Simulation summary

| formula | space group | case | method | remark | result |
|---|---|---|---|---|---|
| CaYMg<sub>17</sub> | R3m | H at an interstitial site (H<sub>i</sub>) | r2SCAN | - | binding energy of one added H atom 0.13 eV; volume that one added H atom takes up -0.4 Å³; change of the cell's net moment with one H atom added 0.00 μB |
| La<sub>3</sub>PdGa | Cmmm | H at an interstitial site (H<sub>i</sub>) | r2SCAN | - | binding energy of one added H atom 1.04 eV; volume that one added H atom takes up 8.2 Å³; change of the cell's net moment with one H atom added 0.00 μB |
| AgInTe<sub>2</sub> | Pna2<sub>1</sub> | H at an interstitial site (H<sub>i</sub>) | r2SCAN+rVV10 | in a cell of 16 atoms, may include the filling of a band | binding energy of one added H atom -1.47 eV |
| Ti<sub>4</sub>Co<sub>9</sub>Al<sub>3</sub> | P4/mmm | H at an interstitial site (H<sub>i</sub>) | r2SCAN | - | binding energy of one added H atom 0.06 eV; volume that one added H atom takes up 2.2 Å³; change of the cell's net moment with one H atom added -0.38 μB; net moment lost on adding one H atom 0.38 μB |
| TmRh2P2 | I4/mmm | interstitial H | r2SCAN | 4f moments left out | binding energy of one added H atom -1.30 eV; volume that one added H atom takes up 4.3 Å³; change of the cell's net moment with one H atom added 0.00 μB |
| Os3IrAl5Si | P4mm | interstitial H | PBEsol | - | binding energy of one added H atom -0.48 eV; volume that one added H atom takes up 4.2 Å³; change of the cell's net moment with one H atom added 0.00 μB |
| CoB | Cmcm | interstitial H | r2SCAN | - | binding energy of one added H atom -1.19 eV; volume that one added H atom takes up 2.3 Å³; change of the cell's net moment with one H atom added 0.07 μB |
| MgAl<sub>2</sub>SnAs<sub>4</sub> | I-4 | H at an interstitial site (H<sub>i</sub>) | r2SCAN | may include the filling of a band | binding energy of one added H atom -1.54 eV |